DFT results

amorphous SiO2 of ordinary density, built by bond switching, one H2O molecule
functional: PBE0-D3(BJ) on r2SCAN+rVV10 geometries
remark: not checked against measurements; the glass is a bond-switching model
incorporation energy at the lowest-energy site (relative to the isolated gas species, negative if bound, median of 5 supercells): -0.49 eV